Computed values

r2SCAN run on Hg₅ZnS₄TeSe in Pm finished: volume = 27 Å³ per atom